Computed values

* Mo2VSe6 in Cm, sheet, 1 layer: PBEsol+DMFT long-time d-shell moment in the paramagnet (maximum over sites) 0.592 μB, largest instantaneous d-shell magnetic moment 1.885 μB, mass enhancement m*/m 1.520
* triclinic Ni2SeTe2(001) in P-1, 14.9 Å film: hybrid DFT (HSE06) DOS within ~0.2 eV of EF 0.467 states/eV per atom
* rock-salt CdO, point defect As_O, 1 in 16: AM05 DOS within ~0.4 eV of EF 0.239 states/eV per atom
* Na3Ba3As2Bi, thin film exposing the (10-10) face, about 7 Å thick (on the ordered crystal's own axes), with Sr for the outermost Ba: HISS calculated lowest direct bandgap 0.580 eV
* orthorhombic La2Pt3HfGe4 in C222, point defect Si_Ge (site 1 of 3), 1 in 12: hybrid DFT (HSE06) DOS within ~0.4 eV of EF 0.288 states/eV per atom
* trigonal ordered Ga0.75Al0.25P in P3m1, neutral point defect V_Ga (site 6 of 6), 48-atom cell, from the pure elements: SevenNet-0+D3(BJ) (machine-learned potential) energy of formation 3.04 eV
* rhombohedral CaY2SnO6 in R3, point defect In_Ca, 1 in 4: hybrid DFT (HSE06) calculated maximum bandgap in the neighbourhood of the Fermi energy 4.308 eV, calculated energy separation between the highest filled and lowest empty states 0.000 eV
* tetragonal RbCl2 in I4/mmm: DD-RSH-CAM calculated band gap 6.61 eV
* Sc8P3S4 in C2/m, Se substituting for P (site 2 of 2), 1 in 6: OFR2 (remark: doubtful: it includes the strain energy of another functional's geometry) ΔE_sub -0.09 eV
* tetragonal W5As4(110) in I4/m, 13.6 Å film: optPBE-vdW E_vac − EF 4.32 eV
* monoclinic Ba5Bi2O2 in C2/m, point defect Te_Bi, 1 in 8: DFT (r2SCAN) (remark: doubtful: the result may have an error that comes from the set-up or the analysis) average distance from the impurity site to the 8 nearest atoms 3.680 Å
* monoclinic MgPbSe2(100) in C2/m, 4.0 Å film: WC ionization energy 4.90 eV